HSE06 run on Ga on B's site beside a vacancy of N in free-standing monolayer h-BN (remark: a lower bound, as the guest's own compounds aren't counted; not checked against measurements) finished: neutral defect formation energy under B-rich conditions, with μ_Ga referenced to solid Ga = 5.78 eV, neutral defect formation energy under N-rich conditions, with μ_Ga referenced to solid Ga = 5.78 eV
r2SCAN+rVV10 run on chlorine substituting for sulfur in a free-standing 2H Janus MoSSe single layer (remark: not checked against measurements) finished: formation energy for q = 0, chemical potentials from Cl2 gas and α-S = 0.92 eV
rev-vdW-DF2 run on N adatom on free-standing monolayer 2H-MoSe2 (remark: the same atoms are lower as another defect; not checked against measurements) finished: neutral-state formation energy with gaseous N2 as the reference phase = 4.18 eV
HSE06 run on Cl on Se's site in free-standing monolayer InSe (remark: depends on the cell's size; not checked against measurements) finished: formation energy of the neutral defect relative to gas-phase Cl2 and solid Se = 0.82 eV
HSE06 run on interstitial Pt inside the layer in free-standing monolayer 2H-MoS2 (remark: the same atoms are lower as another defect; a hybrid suits the metal reservoir poorly; not checked against measurements) finished: neutral defect formation energy referenced to fcc Pt = 7.16 eV
rev-vdW-DF2 run on C adatom on freestanding monolayer 1T-HfS2 (remark: the same atoms are lower as another defect; not checked against measurements) finished: formation energy when neutral (from graphite) = 4.15 eV
r2SCAN+rVV10 run on CH on S's site in free-standing monolayer 2H-WS2 (remark: a carrier spreads over the cell; not checked against measurements) finished: formation energy when neutral (from graphite, H2 gas and α-S) = 2.56 eV
r2SCAN+rVV10 run on O-doped puckered GeS monolayer, O on the S sublattice, free-standing (remark: a lower bound, as the guest's own compounds aren't counted; not checked against measurements) finished: neutral defect formation energy (Ge-rich, O from O2 gas) = -1.82 eV, neutral defect formation energy (S-rich, O from O2 gas) = -1.50 eV